Computed values

AgSe3 [Im-3m] by r²SCAN => volume 21 Å³ per atom
In3GaPAs3 [Pmm2], neutral In vacancy (next to 4 As), 32-atom cell, from the pure elements by vdW-DF-cx (remark: doubtful: it includes the strain energy of another functional's geometry) => E_f 2.6 eV
MoPb2 (0001) [P6422], 12.6 Å thin film by GGA-PBEsol (remark: doubtful: the cell's symmetry or starting geometry may have kept it from a lower structure) => work function φ 4.1 eV
Ag9Au5 [P3m1] by GGA-PBE (remark: doubtful) => D(E) averaged from about 0.4 eV below to about 0.4 eV above E_F 0.280 states/eV per atom
gallium arsenide, thin film exposing the (110) face, thickness ≈ 10 Å, N substituted for the outermost As by LDA => work function φ 5.1 eV
YTh3 [Pm-3m], neutral Th vacancy defect, 32-site supercell by r2SCAN+rVV10+SOC => D(E) averaged from about 0.4 eV below to about 0.4 eV above E_F 1.436 states/eV per atom
SiCO4 [C2221] by SevenNet-0+D3(BJ) (machine-learned potential) => bulk elastic modulus 53 GPa
PdTaNbS6 [Cm], two-dimensional crystal, 1L by GGA-PBE => work function φ 5.6 eV